Computed values

| formula | space group | functional | rms Fermi velocity [10⁵ m/s] | plasma energy along the a direction [eV] | plasma energy along the b direction [eV] | plasma frequency along the c axis [eV] |
|---|---|---|---|---|---|---|
| LaNi$_2$Ru$_3$ | P6/mmm | r²SCAN | 3.70 | 5.21 | 5.21 | 4.19 |
| Ta4Co8Ga3Al | Pm-3m | r²SCAN | 5.22 | 3.20 | 3.20 | 3.20 |
| RuSi2 | C2/m | r²SCAN | 2.52 | 1.29 | 1.27 | 1.85 |
| ZrCo$_2$Si$_2$ | P4/nmm | r²SCAN | 3.59 | 4.01 | 4.01 | 2.53 |
| HfRh | Pm-3m | r²SCAN | 6.22 | 7.14 | 7.14 | 7.14 |
| YScCu$_2$ | Fm$\bar{3}$m | r²SCAN | 5.53 | 4.93 | 4.93 | 4.93 |
| Ru$_3$Si$_4$ | I4$_1$22 | r²SCAN | 2.24 | 2.25 | 2.25 | 2.03 |
| HfFeAl | Cmcm | r²SCAN | 2.52 | 1.95 | 1.76 | 2.30 |